Computed values

r2SCAN+rVV10 run on orthorhombic Al3 As1 P2 in No. 36, cadmium incorporated on the aluminum sublattice (site 2 of 3), sublattice concentration 1/36 (remark: doubtful) finished: substitution energy = 2.0 eV
vdW-DF2 run on orthorhombic Fe-Co-Pt compound Fe2Co3Pt3 in No. 47, aluminum incorporated on the iron sublattice, sublattice concentration 1/8 (remark: doubtful: it includes the strain energy of another functional's geometry) finished: substitution energy = -1.4 eV
DFT-PBEsol run on orthorhombic yttrium germanide YGe in No. 62, indium incorporated on the germanium sublattice, sublattice concentration 1/16 finished: substitution energy = 1.0 eV
DFT-PBEsol run on Ir4PtAl5 in P4/mmm, Si substituting for Al (next to 8 Ir), 1 in 20 finished: substitution energy = 0.9 eV